ωB97M-V//ωB97X-D3(BJ) gives the gas-phase ion-pair formation e⁻ + TiCl2(NMe2)2 → TiCl2(NMe2)⁻ + NMe2⁺ (rearranged) + e⁻ (remark: not checked against measurements) a thermochemical threshold energy at 0 K of 7.48 eV.
PBE0-D3(BJ)//ωB97X-D3(BJ) gives the gas-phase ion-pair formation e⁻ + YCl2(OSiMe3) → YCl2⁺ + OSiMe3⁻ + e⁻ (remark: not checked against measurements) a thermochemical threshold energy at 0 K of 9.47 eV.